Calculated properties

With AM05, we obtain for MgSc2O4 (space group Cmce) an electron effective mass m* of 1.13 m0.

Calculations on KO (space group Cmce) (under uniaxial strain of -0.75% in the [100] direction) with PBEsol yield an electron effective mass m* of 0.97 m0.

Calculations on BiSe2 (space group C2/m) with rev-vdW-DF2 (remark: doubtful) yield an electron effective mass m* of 0.20 m0.

With r²SCAN, we obtain for Y2Ga4AlInN8 (space group Amm2) an electron effective mass m* of 0.22 m0.

Calculations on Pb2CdS2Se (space group Imm2) (+0.75% shear strain between [001] and [100]) with HSE06 yield an electron effective mass m* of 0.19 m0.

Calculations on stibnite Sb2S3 (space group Pnma) with r2SCAN+rVV10 yield an electron effective mass m* of 0.40 m0.

With rVV10, we obtain for C4H9NO2Se (space group P-1) (pressure: 1.5 GPa) (remark: doubtful: the cell isn't fully relaxed) an electron effective mass m* of 1.93 m0.

Calculations on Ga5AlP5As (space group P3m1) with PBEsol (remark: doubtful) yield an electron effective mass m* of 0.16 m0.